MS0 gives Li4AuNI2 (space group Immm) (remark: doubtful) a hole eff. mass (directional harmonic avg.) of 0.831 m₀.

GLLB-SC predicts that Ba2SeF2 (space group I4/mmm, No. 139) (remark: doubtful) has a hole eff. mass (directional harmonic avg.) of 1.252 m₀.

r²SCAN gives Lu3ScS8 (space group P1, No. 1) a hole eff. mass (directional harmonic avg.) of 0.837 m₀.

LDA gives ZnCdSi2P3As (space group P1, No. 1) a hole eff. mass (directional harmonic avg.) of 0.269 m₀ and a Zn2Si2P3As–Cd2Si2P3As mixing energy (C2 endmembers as reference) of 10.23 meV/atom.

r²SCAN predicts that CsRb2KS2 (space group P-4m2) has a hole eff. mass (directional harmonic avg.) of 2.486 m₀, a highest Γ-point phonon frequency of the simulation cell of 180.8 cm-1 and a Rb3KS2–Cs3KS2 mixing energy (P-4m2 endmembers as reference) of 2.424 meV/atom.

HSE06 predicts that Ga5Al2As4Sb3 (space group R3m, No. 160) (remark: doubtful: the gap is so narrow that the bands may be inverted) has a hole eff. mass (directional harmonic avg.) of 0.146 m₀.

TM predicts that Be4CdTe5 (space group I-4m2, No. 119) has a hole eff. mass (directional harmonic avg.) of 0.342 m₀.

GGA-PBEsol gives SrAl2Ga2S7 (space group P-1) (remark: doubtful) a hole eff. mass (directional harmonic avg.) of 1.011 m₀.

GGA-PBEsol gives Ta2SbAsO10 (space group P-4, No. 81) (remark: doubtful: two programs disagree under PBEsol) a hole eff. mass (directional harmonic avg.) of 2.937 m₀.

PBEsol+U gives Au3NbSeTe3 (space group R3m, No. 160) a hole eff. mass (directional harmonic avg.) of 0.291 m₀.

GGA-PBEsol predicts that KLi2Bi (space group R-3m) (remark: doubtful: the gap is so narrow that the bands may be inverted) has a hole eff. mass (directional harmonic avg.) of 0.135 m₀.

HISS gives RaS2 (space group C2/c, No. 15) (remark: doubtful) a hole eff. mass (directional harmonic avg.) of 1.556 m₀.